Calculated properties

Compound; Symmetry; System; Method; Remark; ⁶⁷Zn principal hyperfine coupling constant (smallest in magnitude) [MHz]; ⁶⁷Zn HFC tensor eigenvalue of intermediate magnitude [MHz]; ⁶⁷Zn A-tensor principal value (largest by magnitude) [MHz]
zincite (ZnO); -; Ag atom occupying a Zn lattice site next to a Zn monovacancy (Ag_Zn–V_Zn), charge 0, spin 1/2, about Cs symmetry, nucleus: Zn with 4 O at 1.97 to 1.98 Å, 2.99 Å from the atom with the most spin; hybrid DFT (HSE06); the isotropic part lacks core polarization; -3.73; -3.98; -3.99
diamond cubic Si; Fd3̄m; substitutional Zn next to an interstitial Co atom (Zn_Si–Coᵢ), charge -1, spin 1, about C3v symmetry, nucleus: Zn with 4 Si at 2.30 to 2.43 Å and 1 Co at 2.40 Å, part of the defect, 2.4 Å from the atom with the most spin; hybrid DFT (HSE06); the isotropic part lacks core polarization; -1.26; -1.26; -4.15